HISS run on an O vacancy with added 2 F near the interface of amorphous HfO2 on amorphous InGa3Zn2O8, 1.0 Å into the amorphous HfO2 from interface 1 (remark: one site in one model; shallow levels aren't counted) finished: stable charge state at the VBM of amorphous InGa₃Zn₂O₈ = 2 e, q at EF = E_CBM of amorphous InGa₃Zn₂O₈ = 0.00 e
TASK run on V_O with NH added, near the amorphous Al₂O₃/amorphous InGa₃Zn₂O₈ interface, in the amorphous InGa₃Zn₂O₈, 0.3 Å away from interface 1 (remark: one site in one model; shallow levels aren't counted; the passivant doesn't stay bonded at the defect) finished: stable charge state at the VBM of amorphous InGa₃Zn₂O₈ = 1 e, q at EF = E_CBM of amorphous InGa₃Zn₂O₈ = 0.00 e